zinc-blende silicon carbide, C vacancy, charge state +2, free-carrier scattering neglected, defect concentration 1 × 10²⁰ cm⁻³, T = 300 K, RTA
functional: PBEsol (partly with r²SCAN force constants) + T-matrix and Boltzmann transport
remark: the same calculation in r2SCAN missed its lab check on dopants that give free carriers; the defect's scattering is probably a little low; may not be converged in the phonon mesh; from a small supercell, whose images affect the defect strongly; a lower structure may have been missed; this charge state may not be the stable one
phonon frequency f_50 at 50% of the accumulated κph: 2.5 THz
Λph at 50% cumulative κph: 1400 nm

c-silicon, Au_Si center, charge state +1, free-carrier scattering neglected, defect concentration 1 × 10²⁰ cm⁻³, T = 300 K, RTA
functional: r²SCAN + T-matrix and Boltzmann transport
remark: this method missed its lab check on dopants that give free carriers; rough, as its electronic state depends on the k-points; rough, as an atom is too loosely held to be harmonic; sensitive to a small gap between the defect's levels
phonon frequency f_50 at 50% of the accumulated κph: 5.1 THz
Λph at 50% cumulative κph: 21 nm